Q: What does HSE06 on r2SCAN geometries give for an In atom (bonded to 6 O; 3.43 Å from the defect) at interstitial H (charge -1; as H on metal; nearest metals Ga at 1.8 Å, In at 2.0 Å, Zn at 2.3 Å, Ga at 2.9 Å and In at 3.2 Å) in amorphous-phase InGaZnO4 (remark: such values missed their lab check, which had only other elements; a learned potential made the glass; usually not the lowest form at this charge; includes a lasting rearrangement of the glass)?
A: The C_Q (e²qQ/h) of ¹¹⁵In is 123 MHz.

Q: What does PBEsol on rescaled r2SCAN geometries give for a free-standing 1.23 nm diameter [10-10] nanowire of NTa (P-6m2) (56 atoms per unit cell, composition Ta28N28)?
A: The density of states at the Fermi level is 0.412 states/(eV atom).

Q: What does harmonic transition-state theory on optB88-vdW//rev-vdW-DF2 give for the reaction Al(acac)Cl2* → AlCl2* + acac* on Al-terminated θ-CuAl2(001) (acac: acetylacetonate) (remark: the same calculation in rev-vdW-DF2 missed its lab check on barriers; DFT didn't follow the whole path)?
A: The reactive sticking coefficient at 300 °C (log10) is 0.0.

Q: What does one-shot HSE06 on r2SCAN+rVV10 orbitals and geometries give for a freestanding (011)-oriented ZrO2 thin film 6 cation layers thick, cut from the ferroelectric orthorhombic Pca2_1 phase (polar axis along c, 3 H2O adsorbed on each surface and 1 H⁺ transferred from the positive to the negative surface per 38 Å² cell) (remark: not checked against measurements; rough, as the bare film leaves this phase)?
A: The reaction energy per cell of the bare film taking up H2O (negative when exothermic) is -5.474 eV.

Q: What does r2SCAN give for polar orthorhombic (Pca21) ZrO2 with Mg on 3.12% of the cation sites and compensating vacancies on 1.56% of the O sites ((111) layer strained biaxially by +2%, random alloy modelled by a single Zr31MgO63 SQS, no domain walls, long axis as 1 and polarization direction as 3, fluorite taken as the nonpolar reference) (remark: not checked against measurements)?
A: The stress-form piezoelectric constant (e33) is -1.28 C/m², the stress-form piezoelectric constant (e31) is -2.70 C/m², the stress-form piezoelectric constant (e32) is -2.05 C/m², the stress-form piezoelectric constant (e15) is -0.40 C/m² and the stress-form piezoelectric constant (e24) is 0.74 C/m².

Task: estimate the HSE06 on r2SCAN+rVV10 geometries result for a freestanding (001)-oriented Hf0.5Zr0.5O2 thin film 6 cation layers thick, cut from the ferroelectric orthorhombic Pca2_1 phase (polar axis c, Hf and Zr in alternate planes, at +3% biaxial strain, with 1 × (OH⁻ added on the positive face and H⁺ added on the negative face) per 28 Å² cell) (remark: not checked against measurements; sensitive to the arrangement of H).
Answer: vacuum level of the positively polarized surface relative to the negatively polarized surface 0.76 eV

Q: What does transition-state theory on r2SCAN+rVV10 give for the reaction Ru(dmbd)(CO)2* + H2 → RuH(CO)2(dmbd·H)* on amorphous Al2O3 surface with OH groups at a density of 7.2 nm⁻², following the adsorption step Ru(DMBD)(CO)3 → Ru(DMBD)(CO)2* + CO (A = 1.11 nm², P = 10 Pa) (remark: not checked against measurements; a higher saddle may lie on the way; an unconfirmed saddle; from a constrained structure, not a true saddle; one patch of a glass that a learned potential made; the product can fall back, so it assumes a further step that takes 1 s; the slab has a lower form)?
A: The log10(net TOF / s⁻¹) at 150 °C, without competing reactions is -10.8, the log10(net TOF / s⁻¹) at 250 °C, without competing reactions is -10.7, the log10(net TOF / s⁻¹) at 350 °C, without competing reactions is -10.5 and the log10(net TOF / s⁻¹) at 450 °C, without competing reactions is -10.4.

Q: What does r2SCAN give for wurtzite Al0.83Sc0.17N with 2.08% La on the cation sublattice (stress-free, single Al39Sc8LaN48 special quasirandom structure, collective polarization reversal through the hexagonal-BN-like intermediate) (remark: the same calculation in r2SCAN+rVV10 missed its lab check; real films switch at far lower fields)?
A: The theoretical intrinsic coercivity from the steepest slope of the polarization-reversal path, forward is 23.0 MV/cm and the backward-switching intrinsic Ec, from the steepest gradient of the energy–polarization path is 23.6 MV/cm.

Task: estimate the rev-vdW-DF2 result for Ni/Si-terminated NiSi(111) with adsorbed SiFI (remark: this method missed its lab check; the surface itself rearranges; an adsorbate has partly split).
Answer: formation energy relative to HF(g), SiH4(g), HI(g) and H2(g) -3.03 eV

Q: What does r2SCAN+rVV10 give for a freestanding (001)-oriented HfO2 thin film 6 cation layers thick, cut from the ferroelectric orthorhombic Pca2_1 phase (polar axis along c, 3 H2O adsorbed on each surface and 1 H⁺ transferred from the positive to the negative surface per 26 Å² cell) (remark: not checked against measurements)?
A: The effective coordination number (ECN) in cation layer 1, counting from the positively polarised face is 6.7, the effective coordination number (ECN) in cation layer 2, counting from the positively polarised face is 6.8, the effective coordination number (ECN) in cation layer 3, counting from the positively polarised face is 6.8, the effective coordination number (ECN) in cation layer 4, counting from the positively polarised face is 6.8, the effective coordination number (ECN) in cation layer 5, counting from the positively polarised face is 6.8 and the effective coordination number (ECN) in cation layer 6, counting from the positively polarised face is 6.9.

Q: What does r2SCAN+rVV10 give for the reaction Hf(MeCp)2Me2 → Hf(MeCp)Me2* + MeCp* (Hf(MeCp)2Me2 = dimethylbis(methylcyclopentadienyl)hafnium) on bare Pt(111) (1.07 nm² cell) (remark: this method missed its lab check on barriers; a higher saddle may lie on the way; a lower, reacted state exists; crowded by its periodic images; its electronic state is in doubt; the saddle may be that of another motion)?
A: The barrier height measured from the adsorbed state is 0.07 eV.

Task: estimate the r2SCAN result for Ni-Si divacancy in NiSi2 (Fm-3m) (remark: not checked against measurements; an unusually large prefactor, for which the harmonic approximation is untested).
Answer: Vineyard attempt frequency 550000 THz